Simulation summary

- SrCuTeF (P4/nmm), N on Te's site, in the growth that favours it most: r²SCAN with HSE06 band edges E$_{form}$ (E$_{F}$ at midgap) 3.34 eV